Relaxed structures from a DFT study of these cases:
- tetrakis(dimethylamido)hafnium adsorbed on a full inhibitor layer of aniline (bound by aniline → C6H6N* + H*; 2.7 per nm²) on bare amorphous Al2O3
- the reaction [C6H5N]H* + Hf(NMe2)4 → [C6H5N]Hf(NMe2)3* + HNMe2 (Hf(NMe2)4 = tetrakis(dimethylamido)hafnium) at a full inhibitor layer of aniline (bound by aniline → C6H6N* + H*; 2.7 per nm²) on bare amorphous Al2O3
- the reaction Hf(NMe2)4 → Hf(NMe2)3* + NMe2* (Hf(NMe2)4 = tetrakis(dimethylamido)hafnium) at a full inhibitor layer of aniline (bound by aniline → C6H6N* + H*; 2.7 per nm²) on bare amorphous Al2O3
- tetrakis(dimethylamido)hafnium adsorbed on a full inhibitor layer of aniline (bound by aniline → C6H6N* + H*; 2.7 per nm²), less one molecule per cell, on bare amorphous Al2O3
- the reaction Hf(NMe2)4 → Hf(NMe2)3* + NMe2* (Hf(NMe2)4 = tetrakis(dimethylamido)hafnium) at a full inhibitor layer of aniline (bound by aniline → C6H6N* + H*; 2.7 per nm²), less one molecule per cell, on bare amorphous Al2O3
- the reaction [C6H5N]H* + Hf(NMe2)4 → [C6H5N]Hf(NMe2)3* + HNMe2 (Hf(NMe2)4 = tetrakis(dimethylamido)hafnium) at a full inhibitor layer of aniline (bound by aniline → C6H6N* + H*; 2.7 per nm²), less one molecule per cell, on bare amorphous Al2O3

They can include metastable forms and reference structures, such as a clean host or a free molecule. Learned potentials proposed many of the starting structures, and made any amorphous part.

A slab (Al36C26H51HfN7O57), relaxed in r2SCAN+rVV10 with the first 52 atoms held:
178
Lattice="10.3634 0 0 -0.0736 10.699 0 0 0 30" pbc="T T F"
H 0.559 4.656 6
H 9.607 0.713 6.199
H 5.632 10.403 6.731
O 0.467 5.129 6.829
O 9.748 10.666 6.761
H 9.216 6.821 7.071
O 5.081 10.394 7.52
H 5.85 3.325 7.611
H 1.074 0.032 7.696
O 8.667 6.339 7.703
O 9.895 2.857 7.856
O 7.309 9.059 7.923
O 7.394 1.112 8.008
O 5.21 2.731 8.013
O 2.407 3.369 8.13
Al 9.449 4.684 8.081
Al 1.776 5.05 8.104
O 2.843 6.349 8.106
Al 8.641 10.293 8.097
O 1.708 0.529 8.281
Al 1.059 2.227 8.485
Al 5.694 1.061 8.626
O 7.882 4.029 8.639
O 9.609 8.793 8.656
Al 8.473 2.212 8.85
Al 5.698 9.097 8.78
Al 8.071 7.672 8.858
O 3.776 9.044 9.201
Al 3.864 3.176 9.336
O 0.419 4.942 9.326
O 9.387 0.712 9.424
Al 3.141 7.388 9.432
O 4.031 1.361 9.509
O 6.329 7.542 9.528
Al 2.936 10.63 9.5
O 5.972 10.427 9.972
Al 6.879 4.149 10.114
O 0.801 2.328 10.245
O 5.134 4.168 10.174
Al 10.305 8.272 10.16
O 1.593 7.613 10.329
O 9.011 7.104 10.36
O 7.605 2.534 10.503
O 2.728 4.054 10.619
Al 0.226 0.58 10.739
O 4.096 6.629 10.674
Al 0.954 4.024 10.781
O 1.936 10.629 10.955
O 7.274 5.504 11.122
Al 5.875 6.843 11.183
O 9.971 9.604 11.252
Al 4.009 4.947 11.604
Al 5.824 10.157 11.671
Al 8.931 6.037 11.773
O 10.206 4.701 11.928
Al 8.039 1.73 12.05
Al 1.796 7.191 12.065
O 9.771 1.358 12.184
O 6.256 8.423 12.164
O 7.088 0.379 12.452
O 0.06 7.361 12.538
O 2.445 5.638 12.645
O 5.215 5.936 12.626
O 4.325 10.525 12.613
O 4.521 3.48 12.73
Al 2.457 10.387 12.686
O 2.599 8.482 12.948
Al 9.995 9.067 12.939
O 2.203 1.479 13.344
O 7.578 2.77 13.511
O 8.616 5.608 13.551
O 0.822 10.202 13.554
Al 0.38 1.276 13.705
Al 10.121 4.664 13.709
Al 3.425 2.6 13.845
Al 5.9 3.246 13.847
Al 6.95 8.601 13.792
O 8.605 9.11 14.009
O 10.258 3.023 14.227
Al 5.214 6.138 14.319
Al 4.907 0.046 14.353
Al 2.485 5.37 14.399
O 4.93 1.82 14.55
O 6.593 7.151 14.737
Al 2.862 8.351 14.699
O 0.787 5.613 14.822
O 6.346 9.949 14.792
O 9.442 0.884 14.936
O 2.955 3.845 14.91
O 6.118 4.703 14.876
O 3.608 6.702 14.9
Al 8.653 2.519 14.998
Al 7.715 5.715 15.058
O 3.547 9.857 15.102
Al 8.036 10.477 15.34
O 1.28 8.111 15.597
H 6.387 1.694 15.785
O 8.539 4.204 15.839
N 7.34 1.576 16.118
Al 0.306 6.67 16.141
O 8.884 6.809 16.051
H 1.056 8.923 16.092
H 8.544 7.726 16.266
H 1.159 3.845 16.595
H 0.323 10.479 16.646
H 8.658 4.195 16.799
H 5.254 8.048 16.923
N 8.248 9.421 16.883
H 5.197 5.495 17.245
H 7.353 9.2 17.314
C 7.281 1.798 17.516
H 5.157 2.165 17.529
H 3.606 8.223 17.546
C 0.169 9.924 17.571
H 1.601 1.733 17.712
C 1.212 3.827 17.678
H 3.495 5.751 17.678
H 9.395 1.543 17.844
N 0.928 6.237 17.776
C 9.248 9.411 17.842
C 4.662 8.125 17.851
C 6.056 2.083 18.135
C 4.515 5.738 18.079
C 8.433 1.743 18.303
C 1.487 2.627 18.316
H 7.381 5.84 18.333
H 4.947 9.059 18.346
H 2.173 10.234 18.268
C 1.114 5.02 18.411
H 1.018 7.008 18.432
C 1.194 9.834 18.512
N 4.866 6.992 18.719
H 4.576 4.904 18.789
H 8.987 6.063 19.042
H 8.2 4.476 19.141
C 9.028 8.857 19.116
C 8.021 5.561 19.176
H 8.039 8.484 19.368
C 5.988 2.268 19.508
C 8.357 1.914 19.68
C 1.631 2.56 19.698
C 1.259 4.947 19.806
C 0.965 9.253 19.752
H 5.029 2.488 19.965
C 10.047 8.785 20.047
H 1.831 1.615 20.189
H 9.267 1.857 20.265
C 7.135 2.168 20.291
C 1.503 3.736 20.434
H 1.189 5.861 20.388
N 7.383 5.949 20.417
H 1.755 9.189 20.49
Hf 5.604 6.89 20.614
H 3.918 9.149 20.605
H 4.973 10.562 20.584
H 9.843 8.35 21.019
C 4.72 9.658 21.156
N 5.862 8.778 21.307
H 7.077 2.294 21.366
H 1.599 3.711 21.514
H 7.372 10.253 21.459
H 8.357 4.508 21.621
C 8.167 5.59 21.58
H 9.148 6.088 21.584
H 5.59 4.055 21.821
N 4.454 5.81 21.934
C 6.955 9.402 22.016
H 3.865 3.778 22.101
H 4.307 9.977 22.126
H 7.76 8.682 22.177
C 4.709 4.445 22.336
H 3.158 7.414 22.35
H 2.41 5.817 22.495
H 7.643 5.871 22.501
C 3.343 6.38 22.66
H 6.635 9.774 23.001
H 4.89 4.367 23.421
H 3.523 6.393 23.747

A slab (Al36C26H51HfN7O57), relaxed in r2SCAN+rVV10 with the first 52 atoms held:
178
Lattice="10.3634 0 0 -0.0736 10.699 0 0 0 30" pbc="T T F"
H 0.559 4.656 6
H 9.607 0.713 6.199
H 5.632 10.403 6.731
O 0.467 5.129 6.829
O 9.748 10.666 6.761
H 9.216 6.821 7.071
O 5.081 10.394 7.52
H 5.85 3.325 7.611
H 1.074 0.032 7.696
O 8.667 6.339 7.703
O 9.895 2.857 7.856
O 7.309 9.059 7.923
O 7.394 1.112 8.008
O 5.21 2.731 8.013
O 2.407 3.369 8.13
Al 9.449 4.684 8.081
Al 1.776 5.05 8.104
O 2.843 6.349 8.106
Al 8.641 10.293 8.097
O 1.708 0.529 8.281
Al 1.059 2.227 8.485
Al 5.694 1.061 8.626
O 7.882 4.029 8.639
O 9.609 8.793 8.656
Al 8.473 2.212 8.85
Al 5.698 9.097 8.78
Al 8.071 7.672 8.858
O 3.776 9.044 9.201
Al 3.864 3.176 9.336
O 0.419 4.942 9.326
O 9.387 0.712 9.424
Al 3.141 7.388 9.432
O 4.031 1.361 9.509
O 6.329 7.542 9.528
Al 2.936 10.63 9.5
O 5.972 10.427 9.972
Al 6.879 4.149 10.114
O 0.801 2.328 10.245
O 5.134 4.168 10.174
Al 10.305 8.272 10.16
O 1.593 7.613 10.329
O 9.011 7.104 10.36
O 7.605 2.534 10.503
O 2.728 4.054 10.619
Al 0.226 0.58 10.739
O 4.096 6.629 10.674
Al 0.954 4.024 10.781
O 1.936 10.629 10.955
O 7.274 5.504 11.122
Al 5.875 6.843 11.183
O 9.971 9.604 11.252
Al 4.009 4.947 11.604
Al 5.821 10.156 11.672
Al 8.929 6.037 11.773
O 10.209 4.707 11.927
Al 8.038 1.728 12.048
Al 1.795 7.192 12.068
O 9.771 1.356 12.181
O 6.258 8.426 12.164
O 7.087 0.377 12.451
O 0.061 7.364 12.541
O 2.447 5.64 12.647
O 5.214 5.935 12.623
O 4.324 10.517 12.624
O 4.525 3.479 12.728
Al 2.456 10.384 12.685
Al 9.995 9.07 12.942
O 2.597 8.478 12.962
O 2.208 1.475 13.341
O 7.579 2.777 13.497
O 8.617 5.613 13.549
O 0.825 10.201 13.556
Al 0.383 1.278 13.7
Al 10.124 4.672 13.709
Al 3.43 2.596 13.838
Al 5.903 3.25 13.849
Al 6.956 8.616 13.791
O 8.61 9.118 14.017
O 10.266 3.026 14.211
Al 5.221 6.14 14.314
Al 4.908 0.04 14.365
Al 2.492 5.366 14.399
O 4.931 1.817 14.548
O 6.594 7.161 14.722
Al 2.863 8.342 14.712
O 0.796 5.608 14.831
O 6.359 9.961 14.804
O 9.441 0.895 14.926
O 2.961 3.839 14.905
O 6.122 4.707 14.879
O 3.618 6.694 14.909
Al 8.658 2.529 14.978
Al 7.717 5.729 15.059
O 3.566 9.836 15.13
Al 8.044 10.492 15.359
O 1.313 8.07 15.653
H 6.39 1.68 15.762
O 8.564 4.217 15.818
O 8.889 6.837 16.03
N 7.34 1.596 16.11
Al 0.3 6.642 16.162
H 1.11 8.862 16.194
H 8.561 7.754 16.251
H 1.196 3.845 16.544
H 0.364 10.497 16.553
H 8.677 4.185 16.778
N 8.294 9.464 16.912
H 6.44 6.843 17.27
H 5.15 2.346 17.421
H 7.416 9.252 17.379
C 7.271 1.971 17.475
C 0.242 9.974 17.5
H 1.821 1.735 17.551
C 1.253 3.783 17.624
H 4.003 6.534 17.623
H 6.787 5.158 17.77
N 0.759 6.151 17.838
C 9.327 9.481 17.837
H 9.378 1.71 17.862
C 6.047 2.363 18.035
H 4.334 4.838 18.006
C 6.626 6.187 18.139
H 2.287 10.236 18.084
C 1.624 2.58 18.202
C 8.42 2.02 18.268
C 1.042 4.925 18.414
C 4.278 5.847 18.44
C 1.311 9.872 18.389
H 0.721 6.885 18.539
H 7.565 6.522 18.595
H 5.058 9.104 18.764
H 6.303 10.36 19.014
N 5.522 6.241 19.064
C 9.156 8.979 19.14
H 3.468 5.852 19.169
C 5.978 2.785 19.355
H 8.166 8.666 19.463
C 5.51 9.771 19.505
C 1.754 2.45 19.581
C 8.345 2.454 19.588
C 1.136 9.32 19.651
H 5.019 3.087 19.762
C 1.174 4.786 19.807
H 4.746 10.502 19.816
H 2.026 1.501 20.026
C 10.22 8.908 20.025
C 7.127 2.837 20.138
H 9.254 2.492 20.177
H 8.75 5.806 20.336
H 1.969 9.238 20.337
C 1.516 3.568 20.374
H 1.022 5.658 20.437
N 6.023 9.019 20.631
Hf 5.838 7.011 20.914
H 10.045 8.52 21.023
H 7.526 10.431 21.125
H 7.073 3.182 21.165
C 8.714 5.779 21.429
H 1.598 3.49 21.453
C 6.683 9.891 21.584
H 8.881 4.732 21.727
H 9.576 6.354 21.803
N 7.469 6.301 21.939
H 5.992 10.652 21.976
H 4.721 4.772 22.103
N 4.182 6.81 22.064
H 2.987 5.07 22.244
H 3.425 8.746 22.249
H 2.187 7.47 22.281
H 7.07 9.318 22.431
C 3.974 5.454 22.534
C 3.211 7.733 22.595
C 7.45 6.27 23.39
H 4.058 5.376 23.629
H 3.215 7.743 23.696
H 7.579 5.247 23.778
H 6.501 6.654 23.776
H 8.258 6.882 23.821

A slab (Al36C26H51HfN7O57), relaxed in r2SCAN+rVV10 with the first 52 atoms held:
178
Lattice="10.3634 0 0 -0.0736 10.699 0 0 0 30" pbc="T T F"
H 0.559 4.656 6
H 9.607 0.713 6.199
H 5.632 10.403 6.731
O 0.467 5.129 6.829
O 9.748 10.666 6.761
H 9.216 6.821 7.071
O 5.081 10.394 7.52
H 5.85 3.325 7.611
H 1.074 0.032 7.696
O 8.667 6.339 7.703
O 9.895 2.857 7.856
O 7.309 9.059 7.923
O 7.394 1.112 8.008
O 5.21 2.731 8.013
O 2.407 3.369 8.13
Al 9.449 4.684 8.081
Al 1.776 5.05 8.104
O 2.843 6.349 8.106
Al 8.641 10.293 8.097
O 1.708 0.529 8.281
Al 1.059 2.227 8.485
Al 5.694 1.061 8.626
O 7.882 4.029 8.639
O 9.609 8.793 8.656
Al 8.473 2.212 8.85
Al 5.698 9.097 8.78
Al 8.071 7.672 8.858
O 3.776 9.044 9.201
Al 3.864 3.176 9.336
O 0.419 4.942 9.326
O 9.387 0.712 9.424
Al 3.141 7.388 9.432
O 4.031 1.361 9.509
O 6.329 7.542 9.528
Al 2.936 10.63 9.5
O 5.972 10.427 9.972
Al 6.879 4.149 10.114
O 0.801 2.328 10.245
O 5.134 4.168 10.174
Al 10.305 8.272 10.16
O 1.593 7.613 10.329
O 9.011 7.104 10.36
O 7.605 2.534 10.503
O 2.728 4.054 10.619
Al 0.226 0.58 10.739
O 4.096 6.629 10.674
Al 0.954 4.024 10.781
O 1.936 10.629 10.955
O 7.274 5.504 11.122
Al 5.875 6.843 11.183
O 9.971 9.604 11.252
Al 4.009 4.947 11.604
Al 5.82 10.158 11.671
Al 8.93 6.036 11.771
O 10.21 4.705 11.93
Al 8.038 1.728 12.046
Al 1.797 7.192 12.068
O 9.771 1.354 12.182
O 6.256 8.427 12.16
O 7.086 0.379 12.449
O 0.064 7.365 12.541
O 2.448 5.64 12.646
O 5.214 5.935 12.624
O 4.323 10.518 12.625
O 4.528 3.478 12.728
Al 2.456 10.382 12.686
Al 9.995 9.069 12.938
O 2.597 8.477 12.966
O 2.209 1.472 13.342
O 7.58 2.775 13.5
O 8.615 5.618 13.545
O 0.825 10.198 13.556
Al 0.385 1.277 13.699
Al 10.118 4.671 13.714
Al 3.432 2.595 13.836
Al 6.95 8.613 13.786
Al 5.904 3.248 13.852
O 8.604 9.122 14.004
O 10.269 3.024 14.211
Al 5.219 6.138 14.315
Al 4.906 0.043 14.365
Al 2.49 5.367 14.396
O 4.931 1.818 14.553
O 6.588 7.163 14.723
Al 2.861 8.344 14.717
O 0.795 5.609 14.835
O 6.354 9.961 14.795
O 9.446 0.892 14.926
O 2.958 3.84 14.899
O 6.123 4.708 14.878
O 3.616 6.694 14.911
Al 8.659 2.525 14.977
Al 7.717 5.735 15.055
O 3.563 9.839 15.133
Al 8.044 10.485 15.336
O 1.321 8.067 15.678
H 6.388 1.685 15.815
O 8.571 4.223 15.803
O 8.891 6.85 16.015
N 7.353 1.59 16.116
Al 0.294 6.639 16.167
H 8.561 7.772 16.235
H 1.116 8.857 16.219
H 1.226 3.84 16.56
H 0.344 10.473 16.582
H 8.726 4.209 16.758
N 8.267 9.436 16.881
H 6.534 6.603 17.254
H 7.377 9.218 17.322
C 7.359 1.914 17.496
H 4.101 6.124 17.527
C 0.193 9.965 17.533
H 2.029 1.787 17.559
H 5.219 2.102 17.622
C 1.335 3.796 17.637
H 9.505 1.815 17.712
C 9.272 9.47 17.837
H 4.595 4.477 17.938
H 7.012 4.986 17.865
N 0.696 6.13 17.855
C 8.56 2.036 18.2
C 6.158 2.183 18.163
C 1.803 2.625 18.21
C 6.734 6.01 18.166
H 2.211 10.26 18.187
C 1.08 4.93 18.425
C 4.412 5.474 18.362
C 1.227 9.895 18.463
H 7.614 6.461 18.645
H 0.599 6.855 18.561
H 4.808 8.752 18.607
H 5.953 10.117 18.733
N 5.581 5.999 19.03
H 3.58 5.401 19.058
C 9.059 8.983 19.139
C 5.224 9.501 19.286
H 8.061 8.659 19.428
C 8.559 2.429 19.534
C 6.161 2.571 19.495
C 1.992 2.518 19.584
H 4.413 10.191 19.572
C 1.009 9.374 19.731
C 1.266 4.812 19.814
H 2.341 1.593 20.027
H 5.218 2.788 19.984
H 9.506 2.527 20.051
C 10.087 8.948 20.066
C 7.361 2.7 20.187
H 8.808 5.542 20.343
C 1.707 3.626 20.378
H 1.086 5.679 20.441
N 5.823 8.875 20.445
H 1.814 9.328 20.452
Hf 5.857 6.871 20.833
H 7.185 10.455 20.834
H 9.879 8.582 21.065
H 7.363 3.012 21.225
C 6.402 9.864 21.333
C 8.797 5.73 21.419
H 1.834 3.566 21.453
H 9.67 6.355 21.659
H 5.643 10.577 21.689
N 7.568 6.358 21.838
H 8.958 4.76 21.916
H 3.248 8.358 21.895
N 4.26 6.541 22.047
H 2.19 6.963 22.188
H 6.852 9.385 22.208
C 3.17 7.407 22.424
H 5.118 4.676 22.521
H 3.354 4.714 22.623
C 4.264 5.304 22.802
C 7.582 6.632 23.263
H 8.393 7.324 23.54
H 3.173 7.62 23.505
H 6.638 7.083 23.588
H 4.331 5.484 23.887
H 7.725 5.713 23.854

A slab (Al36C26H51HfN7O57), relaxed in r2SCAN+rVV10 with the first 52 atoms held:
178
Lattice="10.3634 0 0 -0.0736 10.699 0 0 0 30" pbc="T T F"
H 0.559 4.656 6
H 9.607 0.713 6.199
H 5.632 10.403 6.731
O 0.467 5.129 6.829
O 9.748 10.666 6.761
H 9.216 6.821 7.071
O 5.081 10.394 7.52
H 5.85 3.325 7.611
H 1.074 0.032 7.696
O 8.667 6.339 7.703
O 9.895 2.857 7.856
O 7.309 9.059 7.923
O 7.394 1.112 8.008
O 5.21 2.731 8.013
O 2.407 3.369 8.13
Al 9.449 4.684 8.081
Al 1.776 5.05 8.104
O 2.843 6.349 8.106
Al 8.641 10.293 8.097
O 1.708 0.529 8.281
Al 1.059 2.227 8.485
Al 5.694 1.061 8.626
O 7.882 4.029 8.639
O 9.609 8.793 8.656
Al 8.473 2.212 8.85
Al 5.698 9.097 8.78
Al 8.071 7.672 8.858
O 3.776 9.044 9.201
Al 3.864 3.176 9.336
O 0.419 4.942 9.326
O 9.387 0.712 9.424
Al 3.141 7.388 9.432
O 4.031 1.361 9.509
O 6.329 7.542 9.528
Al 2.936 10.63 9.5
O 5.972 10.427 9.972
Al 6.879 4.149 10.114
O 0.801 2.328 10.245
O 5.134 4.168 10.174
Al 10.305 8.272 10.16
O 1.593 7.613 10.329
O 9.011 7.104 10.36
O 7.605 2.534 10.503
O 2.728 4.054 10.619
Al 0.226 0.58 10.739
O 4.096 6.629 10.674
Al 0.954 4.024 10.781
O 1.936 10.629 10.955
O 7.274 5.504 11.122
Al 5.875 6.843 11.183
O 9.971 9.604 11.252
Al 4.009 4.947 11.604
Al 5.849 10.149 11.66
Al 8.907 6.033 11.792
O 10.206 4.732 11.923
Al 8.057 1.703 12.024
Al 1.833 7.159 12.089
O 9.791 1.362 12.169
O 6.276 8.428 12.155
O 7.183 0.292 12.432
O 5.249 5.909 12.575
O 0.094 7.377 12.554
O 4.374 10.547 12.62
O 4.564 3.451 12.682
Al 2.49 10.402 12.664
O 2.478 5.635 12.751
O 2.618 8.52 12.923
Al 10.061 9.073 12.936
O 2.252 1.482 13.308
O 7.585 2.73 13.473
O 8.605 5.641 13.598
O 0.86 10.225 13.566
Al 0.435 1.324 13.658
Al 10.154 4.749 13.718
Al 3.473 2.608 13.801
Al 5.928 3.262 13.814
Al 7.012 8.65 13.752
O 8.699 9.066 14.102
O 10.305 3.063 14.163
Al 5.285 6.166 14.239
Al 4.981 0.086 14.35
O 4.989 1.842 14.558
Al 2.513 5.401 14.646
O 6.651 7.204 14.664
Al 2.946 8.381 14.657
O 6.134 4.71 14.812
O 3.722 6.785 14.805
O 6.454 10.011 14.796
O 9.481 0.921 14.864
Al 8.703 2.56 14.901
O 2.998 3.809 14.888
O 0.767 5.663 14.853
O 3.657 9.863 15.124
Al 7.699 5.744 15.21
H 9.052 7.707 15.309
Al 8.138 10.502 15.324
O 1.472 8.093 15.726
O 8.613 4.202 15.774
O 9.067 6.975 15.969
H 6.508 1.713 16.144
N 7.519 1.618 16.225
H 1.228 8.921 16.173
H 0.508 10.412 16.227
Al 0.58 6.596 16.369
H 5.348 7.249 16.526
H 8.502 4.039 16.719
H 4.9 5.539 16.706
H 2.357 3.123 16.838
H 5.694 9.151 16.765
N 2.331 5.804 16.925
N 8.442 9.679 17.049
H 9.979 2.238 17.126
C 5.476 6.364 17.131
H 2.848 6.662 17.102
H 6.403 3.929 17.203
N 6.887 5.966 17.229
C 0.432 10.312 17.308
H 2.547 0.092 17.63
C 7.893 1.845 17.568
H 7.617 9.974 17.577
H 10.111 4.785 17.655
C 2.708 3.526 17.779
C 5.412 9.291 17.808
C 9.21 2.212 17.894
C 6.8 4.664 17.909
C 2.742 4.92 17.938
H 4.413 8.836 17.935
C 9.541 10.041 17.866
H 5.268 10.372 17.956
H 5.064 6.567 18.118
Hf 8.035 7.567 18.116
C 1.517 10.62 18.112
N -0.048 6.869 18.196
H 7.755 4.328 18.305
H 5.927 1.564 18.387
C 10.155 5.433 18.544
H 1.867 7.772 18.5
H 3.28 1.635 18.569
C 6.964 1.782 18.615
H 6.106 4.689 18.749
N 6.382 8.737 18.736
C 3.237 2.696 18.758
H 0.637 5.067 19.124
H 9.247 5.256 19.127
C 0.964 7.506 19.056
C 9.568 2.531 19.195
C 3.273 5.403 19.153
H 3.334 6.472 19.312
C 9.396 10.14 19.258
H 0.234 2.804 19.401
C 1.44 0.023 19.492
H 0.592 8.419 19.485
H 8.415 10.025 19.703
C 7.327 2.104 19.915
H 6.065 6.35 19.924
H 1.262 6.848 19.872
C 3.736 3.187 19.958
H 2.28 0.29 20.121
N 8.074 6.984 20.097
C 5.976 9.122 20.073
H 5.819 10.21 20.138
C 0.115 10.502 20.051
C 8.628 2.49 20.217
C 3.739 4.562 20.151
H 5.02 8.652 20.36
C 6.907 6.287 20.612
H 6.573 2.08 20.694
H 4.123 2.515 20.715
H 7.115 5.221 20.798
H 6.726 8.842 20.81
H 9.835 7.794 20.924
H 4.128 4.99 21.07
C 9.064 7.063 21.146
H -0.03 10.613 21.12
H 8.905 2.749 21.232
H 9.56 6.095 21.337
H 6.576 6.723 21.567
H 8.591 7.363 22.094

A slab (Al36C18H27N3O57), relaxed in r2SCAN+rVV10 with the first 52 atoms held:
141
Lattice="10.3634 0 0 -0.0736 10.699 0 0 0 30" pbc="T T F"
H 0.559 4.656 6
H 9.607 0.713 6.199
H 5.632 10.403 6.731
O 0.467 5.129 6.829
O 9.748 10.666 6.761
H 9.216 6.821 7.071
O 5.081 10.394 7.52
H 5.85 3.325 7.611
H 1.074 0.032 7.696
O 8.667 6.339 7.703
O 9.895 2.857 7.856
O 7.309 9.059 7.923
O 7.394 1.112 8.008
O 5.21 2.731 8.013
O 2.407 3.369 8.13
Al 9.449 4.684 8.081
Al 1.776 5.05 8.104
O 2.843 6.349 8.106
Al 8.641 10.293 8.097
O 1.708 0.529 8.281
Al 1.059 2.227 8.485
Al 5.694 1.061 8.626
O 7.882 4.029 8.639
O 9.609 8.793 8.656
Al 8.473 2.212 8.85
Al 5.698 9.097 8.78
Al 8.071 7.672 8.858
O 3.776 9.044 9.201
Al 3.864 3.176 9.336
O 0.419 4.942 9.326
O 9.387 0.712 9.424
Al 3.141 7.388 9.432
O 4.031 1.361 9.509
O 6.329 7.542 9.528
Al 2.936 10.63 9.5
O 5.972 10.427 9.972
Al 6.879 4.149 10.114
O 0.801 2.328 10.245
O 5.134 4.168 10.174
Al 10.305 8.272 10.16
O 1.593 7.613 10.329
O 9.011 7.104 10.36
O 7.605 2.534 10.503
O 2.728 4.054 10.619
Al 0.226 0.58 10.739
O 4.096 6.629 10.674
Al 0.954 4.024 10.781
O 1.936 10.629 10.955
O 7.274 5.504 11.122
Al 5.875 6.843 11.183
O 9.971 9.604 11.252
Al 4.009 4.947 11.604
Al 5.83 10.153 11.67
Al 8.932 6.035 11.772
O 10.205 4.696 11.933
Al 8.041 1.727 12.047
Al 1.8 7.193 12.065
O 9.775 1.347 12.187
O 6.26 8.421 12.168
O 7.103 0.367 12.445
O 0.063 7.363 12.529
O 2.448 5.644 12.649
O 5.212 5.938 12.628
O 4.333 10.533 12.609
O 4.526 3.474 12.725
Al 2.466 10.378 12.686
O 2.618 8.484 12.937
Al 9.98 9.061 12.925
O 2.203 1.457 13.347
O 7.574 2.768 13.501
O 8.61 5.62 13.546
O 0.818 10.175 13.58
Al 0.379 1.268 13.711
Al 10.107 4.659 13.719
Al 3.426 2.59 13.833
Al 6.953 8.602 13.799
Al 5.898 3.245 13.856
O 8.613 9.093 14.019
O 10.255 3.011 14.22
Al 4.919 0.051 14.349
Al 5.209 6.134 14.322
Al 2.47 5.367 14.404
O 4.932 1.82 14.553
O 6.58 7.156 14.745
Al 2.882 8.344 14.692
O 0.773 5.609 14.828
O 6.359 9.961 14.791
O 9.438 0.872 14.935
O 2.944 3.836 14.885
O 6.115 4.705 14.882
O 3.603 6.695 14.922
Al 8.645 2.51 14.982
Al 7.714 5.725 15.057
O 3.57 9.845 15.093
H 0.817 9.022 15.392
Al 8.033 10.477 15.373
O 1.243 8.155 15.5
O 8.544 4.207 15.803
H 6.379 1.676 15.897
N 7.36 1.573 16.144
Al 0.304 6.714 16.123
O 8.877 6.816 16.061
H 8.528 7.737 16.284
H 1.106 3.862 16.587
H 8.722 4.188 16.754
H 0.298 10.442 16.762
N 8.218 9.378 16.887
H 7.307 9.167 17.284
C 7.465 1.92 17.517
H 1.868 1.812 17.648
H 9.622 1.837 17.555
C 1.39 3.89 17.632
N 1.006 6.295 17.725
C 0.101 9.895 17.68
H 5.341 2.115 17.816
C 9.187 9.354 17.891
C 8.72 2.065 18.116
C 1.841 2.726 18.234
C 6.323 2.197 18.274
C 1.374 5.106 18.335
H 1.084 7.072 18.374
H 2.07 10.217 18.449
C 1.091 9.796 18.649
C 8.94 8.729 19.125
H 7.959 8.304 19.313
C 8.833 2.485 19.436
C 6.44 2.607 19.596
C 2.258 2.716 19.561
C 1.785 5.084 19.679
H 9.821 2.602 19.867
C 0.834 9.171 19.863
H 2.6 1.8 20.028
C 9.926 8.648 20.094
H 5.541 2.825 20.16
C 7.693 2.757 20.183
H 1.768 6.009 20.246
C 2.217 3.91 20.277
H 1.603 9.104 20.622
H 9.702 8.163 21.037
H 7.78 3.088 21.21
H 2.527 3.93 21.316
